DFT results

Hf2SnSiO8 (space group Imm2) by HSE06 (remark: doubtful: it includes the strain energy of another functional's geometry) => excess enthalpy over a mechanical mixture of Immm Sn3SiO8 and Immm Hf3SiO8 18.72 meV/atom